DFT results

formula & symmetry & system & functional & remark & WF [eV] \\
\hline
MgTaIr2 & P4/mmm, #123 & (110)-oriented surface, d_slab = 8.5 Å & r²SCAN & - & 4.71 \\
dimanganese boride & I4/mcm, #140 & (100)-oriented surface, d_slab = 7.5 Å & r²SCAN & doubtful & 3.51 \\
NbWMo2 & Immm, #71 & (100)-oriented surface, d_slab = 6.3 Å & r2SCAN+SOC & - & 4.02 \\
Sr5Ca & P4/mmm & (110) surface, 13.1 Å film & GGA-PBEsol & - & 2.57 \\
BaCoSi2 & Pmmn, #59 & (100)-oriented surface, d_slab = 7.7 Å & r2SCAN+rVV10 & - & 2.92 \\
NiAuIn4 & P4/mmm & (101) surface, 7.3 Å film & HSE12 & - & 4.13 \\
SrMg6La5 & Immm, #71 & (100)-oriented surface, d_slab = 8.3 Å & r2SCAN+SOC & - & 3.14 \\
Sc4RhNi2 & R-3m & (0001) surface, 21.6 Å film & GGA-PBEsol & - & 2.67 \\
MgLaNiAl & - & (110) surface slab, approximately 8 Å thick, indexed in the unit cell of the ordered structure & HSE & - & 4.04 \\
α2-trititanium aluminide & - & (10-10)-oriented surface, d_slab = 9.9 Å & r²SCAN & - & 3.39 \\
Ti2Pt3Zn2 & R-3m, #166 & (10-11)-oriented surface, d_slab = 11.2 Å & r²SCAN & - & 3.30 \\
NbRu2Fe & P4/mmm, #123 & (110)-oriented surface, d_slab = 4.4 Å & HSE & doubtful & 4.38 \\
IrPd8 & I4/mmm, #139 & (001)-oriented surface, d_slab = 5.8 Å & r²SCAN & - & 5.11 \\
Pd4NiIn5 & P4/mmm & (110) surface, 9.0 Å film & r2SCAN+rVV10 & - & 4.59 \\
Ir2CoAl & P3m1 & (11-20) surface, 8.1 Å film & DFT-LDA & - & 4.87 \\
Sc3RhGa2 & P4/mmm, #123 & (110)-oriented surface, d_slab = 4.6 Å & r²SCAN & - & 3.82 \\
triclinic copper tungstate & P-1, #2 & (110)-oriented surface, d_slab = 10.3 Å & DFT-LDA & not the ground state; doubtful & 6.70 \\
ScZr5Ru4 & P4/mmm, #123 & (110)-oriented surface, d_slab = 9.2 Å & HSE & - & 4.00 \\
TiTe4 & - & (110) surface slab, thickness: approx. 14 Å & DFT-LDA & - & 4.49 \\
Ag5Zn2Ga4 & C2/m, #12 & (110)-oriented surface, d_slab = 9.0 Å & GGA-PBEsol & - & 4.21 \\
VMo2 & P21/m, #11 & (010)-oriented surface, d_slab = 10.9 Å & r2SCAN+SOC & - & 4.59 \\
Ti3TaAl2C2 & P3m1 & (11-20) surface, 6.1 Å film & r²SCAN & - & 3.34 \\
ordered Ge2.5Si1.5C & Imm2, #44 & (010)-oriented surface, d_slab = 7.3 Å & HISS & doubtful & 4.71 \\
YbIn3 & - & (111) surface slab, ca. 8 Å thick, outermost indium exchanged for gallium & HSE & - & 3.27 \\